First-principles data

r2SCAN meta-GGA gives a Zn atom (bonded to 4 O; 2.59 Å from the defect) at interstitial H (charge -1; as a hydroxyl; nearest metals In at 2.6 Å, Zn at 2.6 Å, Ga at 2.7 Å, Ga at 2.8 Å and In at 3.0 Å) in a-InGaZnO$_4$ (remark: not checked against measurements; a learned potential made the glass; metals trap two of the electrons, and in HSE06 such forms are almost never as stable as charge +1; includes a lasting rearrangement of the glass; without the cell's charged background, about 0.2 eV higher per unit of positive charge; with the core hole its sign may differ) an initial-state contribution to the Zn 1s binding energy shift from the average over Zn atoms in the defect-free film of -0.48 eV and a defect-induced initial-state shift in the Zn 1s binding energy of the same atom of -0.19 eV.

r²SCAN+rVV10 gives an Al atom (bonded to 3 C, and to 2 O of the surface) of intact adsorbed AlMe3 on hydroxylated monoclinic HfO$_2$($\bar{1}$11) surface (2.3 terminal OH/nm², 2.3 bridging OH/nm²) (adsorbate coverage of 0.76 per nm²) a shortest Al–C bond length of 2.00 Å, a maximum bond distance r$_{max}$(Al–C) of 2.19 Å, a minimum adsorbate–substrate bond length d(Al–O) of 1.89 Å, a longest Al–O(surf) bond length of 1.94 Å and a height along the surface normal, measured from the adsorbate-free slab's topmost heavy atom of 0.6 Å.

rev-vdW-DF2//r²SCAN+rVV10 predicts that the etch step (*Ge)2(*GeH)GeH + H2O(g) → (*Ge)2(*GeH)Ge(OH) + H2(g) (H2O replacing H) on (100) germanium with a 2×1 dimer reconstruction and every dimer atom singly H-terminated (lateral cell size: 1.28 nm²) (remark: not checked against measurements) has an energy of adsorption before reaction (negative = favourable) of -0.24 eV, a reaction energy from separated reactants to separated products of -0.04 eV, a reaction energy from separated reactants to adsorbed products of -0.11 eV and a desorption energy E$_{des}$ of the volatile product of 0.07 eV.

r2SCAN meta-GGA predicts that La-doped wurtzite AlN with La on 8.33% of cation sites ((0001) film, biaxial strain ε = +2%, one quasi-random cation arrangement in an Al$_{44}$La$_4$N$_{48}$ cell) (remark: not checked against measurements) has a static dielectric constant perpendicular to c at fixed strain of 9.89 and a static relative permittivity ε$_r$ along c at constant strain of 11.80.

r²SCAN+rVV10 gives monoclinic (P21/c) Hf0.5Zr0.5O2 with Sn on 6.25% of the cation sites (clamped to the polar phase's (001) plane at 0% biaxial strain, in its own lowest orientation, one quasi-random Hf15Zr15Sn2O64 cell) an effective coordination of Sn atoms of 6.6, an average length of bonds to Sn of 2.117 Å, an effective coordination of Hf atoms of 6.7, an average length of bonds to Hf of 2.128 Å, an effective coordination of Zr atoms of 6.7 and an average length of bonds to Zr of 2.140 Å.

rev-vdW-DF2 predicts that SiH3I adsorbed on Si-terminated HfSi(210) (axes b < c < a) (remark: this method missed its lab check on binding energies; some starts fell apart, so it may be short-lived) has a ΔG$_{ads}$ (harmonic approximation, 200 °C, 10 Pa) of -0.72 eV, a ΔG$_{ads}$ (harmonic approximation, 300 °C, 10 Pa) of -0.46 eV and a ΔG$_{ads}$ (harmonic approximation, 400 °C, 10 Pa) of -0.21 eV.

HSE06 hybrid DFT gives OsSc$_3$C$_4$ (space group #71) (crystal structure from r²SCAN, cell edges a, b, c in order of increasing length) an areal ballistic conductance for transport normal to the (001) plane of 0.119 ×10¹⁵ S/m², an areal ballistic conductance for transport normal to the (100) plane of 0.298 ×10¹⁵ S/m², an areal ballistic conductance for transport normal to the (010) plane of 0.629 ×10¹⁵ S/m², an areal ballistic conductance for transport normal to the (110) plane of 0.438 ×10¹⁵ S/m², an areal ballistic conductance for transport normal to the (101) plane of 0.290 ×10¹⁵ S/m² and an areal ballistic conductance for transport normal to the (011) plane of 0.594 ×10¹⁵ S/m².

HSE06 hybrid DFT gives an O atom (bonded to 4 Hf at 2.11 to 2.59 Å; 4.5 Å from the defect's centre; 3.4 Å into the amorphous HfO2 from the interface) at an O vacancy (charge +1; spin moment 1 μB; 4.1 Å into the amorphous HfO2 from the interface) in a stack of HfO$_2$ on Al$_2$O$_3$ (both amorphous) (remark: one small model of the interface; includes a wider rearrangement of the stack) a ground-state O partial charge from intrinsic atomic orbitals of -0.80 e.